DFT results

Calculations on the reaction Ru(chd)(CO)3 → Ru(chd)(CO)2* + CO* (Ru(chd)(CO)3 = tricarbonyl(1,3-cyclohexadiene)ruthenium) at a full inhibitor layer of (dimethylamino)trimethylsilane (bound by SiMe3(NMe2) → SiC5H14N* + ½ H2; 1.9 per nm²), less one molecule per cell, on clean Ru(0001) surface (simulation cell cross-section 1.57 nm²) with r2SCAN+rVV10 (remark: the inhibitors move aside, over an unknown barrier) yield a net Bader charge of the reacting C atom at the TS of 0.70 e.
With scalar-relativistic ωB97M-V, we obtain for the Mg + Mg system (two neutral atoms in free space) (lowest-energy electronic solution found, head-on encounter, energy as E_CM) (remark: not checked against measurements) a minimum approach distance at an energy of 1000 eV of 0.346 Å and a minimum approach distance at an energy of 3000 eV of 0.2116 Å.
Calculations on an In atom (bonded to 6 O; 3.09 Å from the defect) at interstitial H (charge -1; as H on metal; nearest metals Zn at 1.7 Å, In at 1.8 Å, In at 2.4 Å, In at 3.1 Å and Zn at 3.6 Å) in amorphous In-Ga-Zn oxide (In:Ga:Zn = 2:1:2) with r²SCAN (remark: such values missed their lab check, which had only other elements; a learned potential made the glass; usually not the lowest form at this charge; the sign means little, as η is near 1) yield a ¹¹⁵In NQCC (C_Q) of 96 MHz and an asymmetry parameter of the nuclear quadrupole interaction of 0.98.
With BEEF-vdW on rescaled rev-vdW-DF2 geometries, we obtain for Si-terminated TaSi2(10-12) with one Ta atom 1.2 Å below the surface replaced by C (off-site relaxation of C) (remark: the same calculation in rev-vdW-DF2 missed its lab check on pure metals; metastable, as the impurity lies lower away from the site; reference state: a host atom moved far off its site; reference state: metastable, as the impurity lies lower away from the site) a ΔE_seg (this site minus the equivalent site at 4.2 Å depth) of -1.95 eV.
Calculations on CH3CHCH2* dissociation to CH2CHCH2* + H* at the (111) surface of rhodium with harmonic transition-state theory on r2SCAN+rVV10//rev-vdW-DF2 (remark: the same calculation in rev-vdW-DF2 missed its lab check on barriers; the slab's lower magnetic state isn't used) yield a log10(k_1/s⁻¹), forward step, T = 200 °C of 10.1, a log10(k_1/s⁻¹), forward step, T = 300 °C of 10.5, a log10(k_1/s⁻¹), forward step, T = 400 °C of 10.8, a log10 k_b (s⁻¹ per site, unit coverages) at 300 °C of 5.8 and a log10 of the reactive sticking probability at 300 °C of 0.0.
Calculations on a Ga dangling bond (backed by three N) near the interface of SiO2 on the polar faces of GaN (0.7 Å into the GaN from interface 1, the Ga face, (0001), of GaN against SiO2, total charge 0, reaction: among the atoms of Ga• + HF, a step that breaks Ga-O, Ga-F, Ga-O and O-H and forms Ga-F and H-H) with LC-ωPBE + transition-state theory with a kT/h prefactor (remark: one path at one site in one model; a more direct path may be much lower; an end point may not be fully relaxed; may include a change elsewhere in the stack; more than one step, with one saddle converged; not checked against measurements) yield a log10(k_rev/s⁻¹) with zero-point energy correction at 125 °C of 3.6 and a log10(k_rev/s⁻¹) with zero-point energy correction at 400 °C of 7.6.
Calculations on the asymmetric 33.6° grain boundary (-2 -13 5)/(-3 -3 2) (Σ33) in fcc Cu with LAK + Landauer transport (remark: the same calculation in r2SCAN missed its lab check) yield a specific resistance of 0.212 fΩ m², an average reflection probability R for electrons incident from the (-2 -13 5) grain of 20.3 %, an average reflection probability R for electrons incident from the (-3 -3 2) grain of 18.3 % and an areal Landauer conductance of 0.9104 ×10¹⁵ S/m².
Calculations on a free-standing rutile (P42/mnm) TiO2(101) slab with 6 cation layers (2×1 supercell, 1 H2O adsorbed on each surface per 50 Å² cell) with r2SCAN+rVV10 (remark: the same calculation in HSE06 missed its lab check; sensitive to the arrangement of H; the k-mesh can miss a band edge) yield an ionisation energy I from bulk E_v (mean of top and bottom faces) of 6.43 eV.
Calculations on initially bare Pd(110), after adsorbing 9.3 Cl per nm² (0.86 nm² cell) with r2SCAN+rVV10 (remark: a rebuilt layer, which a real surface needn't reach; from a provisional projection; its electronic state is in doubt; r2SCAN+rVV10's magnetism here may be an artefact) yield an initial mean ICOHP of intact Pd–Pd backbonds, surface Pd later bonded to 1 added Cl of -0.90 eV and a ⟨ICOHP⟩ of intact Pd–Pd backbonds, after modification, surface Pd with 1 added Cl of -0.87 eV.
Calculations on the reaction Al(iPr-amd)(CH3)* → Al(iPr-amd)* + CH3* on Al/Co-terminated CoAl(110) (iPr-amd: N,N'-diisopropylacetamidinate) with rev-vdW-DF2 (remark: this method puts whole depositions too far uphill) yield a ΔE_rxn (species adsorbed separately) of -0.49 eV.
With r²SCAN, we obtain for an O atom (bonded to 2 Ga; 2.95 Å from the defect) at interstitial H (charge -1; as H on metal; nearest metals Ga at 1.5 Å, Zn at 2.6 Å, Ga at 3.0 Å, Ga at 3.0 Å and Ga at 3.1 Å) in amorphous phase of In-Ga-Zn-O with 1:3:2 cation stoichiometry (remark: such values missed their lab check; a learned potential made the glass; usually not the lowest form at this charge; the sign means little, as η is near 1) a C_Q(¹⁷O) of -5.32 MHz and an asymmetry parameter of the nuclear quadrupole interaction of 0.92.
Calculations on Ni in place of one Rh atom 2.3 Å below the Al/Rh-terminated RhAl(110) surface with rev-vdW-DF2 (remark: this method missed its lab check on pure metals) yield a formation energy of substitutional Ni with respect to elemental solid Rh and ferromagnetic bulk Ni of 0.88 eV and a ΔE_seg (this site minus the equivalent site at 4.3 Å depth) of -0.20 eV.